DFT results

Zn4SnSe5 in R-3m by DFT (PBE) => formation energy -0.41 eV/atom
ZrTiCu2 in Amm2, under biaxial strain of +1.6% in the (100) plane, other dimensions fixed by EAM (force field) (remark: doubtful: it relaxed to a cell whose proportions differ from the given one's by over 8%) => energy relative to the unstrained cell 5.931 meV/atom, mean in-plane stress, positive in tension 3.699 GPa
LaPt5 in P6/mmm, strained +5.4% in shear between [1-100] and [11-20] by DFT (r2SCAN) (remark: doubtful) => density of states within about 0.2 eV of the Fermi level 0.688 states/eV per atom
hexagonal H2CdO2 by DFT (LDA) => shear modulus (Hill average) 27.30 GPa, Young's modulus (Hill average) 71.86 GPa, elastic constant C11 130.8 GPa, elastic constant C12 67.81 GPa, elastic constant C13 36.34 GPa
CaSn3Se2S2 in P4/mmm, under biaxial strain of +2% in the (001) plane, other dimensions fixed by DFT (PBEsol) => energy relative to the unstrained cell 9.051 meV/atom, mean in-plane stress, positive in tension 2.758 GPa
Li8SnO6 in R-3 by DFT (PBEsol) (remark: without LO-TO splitting) => highest zone-center phonon frequency 633 cm-1
antiperovskite Ca3PbO in Pm-3m by HSE03 => calculated band gap 0.24 eV
cubic BaZrO3 in Pm-3m, under 9 GPa by hybrid DFT (HSE06) => calculated band gap 4.76 eV; vs experiment: BaZrO3 (cubic perovskite, Pm-3m) at ambient pressure: band gap = 5.3 eV